formula, system, functional, shortest bond from adsorbate N to surface Rh [Å], largest change in N–H bond distance upon adsorption [Å]
NH3 adsorption complex on clean Rh(111), "molecular adsorption, coverage 1.01 nm⁻²", r2SCAN+rVV10, 2.13, 0.003